Simulation summary

F at the Σ5 (310)[001] symmetric tilt grain boundary in bcc Mo (interstitial, 6.37 solute atoms/nm²) was studied in r2SCAN meta-GGA (remark: the solute changed the boundary's structure), where its nearest-neighbour F–Mo spacing (minimum) equals 2.24 Å, its Bader charge of the F solute equals -0.83 e and its dilation normal to the GB plane relative to the clean GB equals 0.40 Å.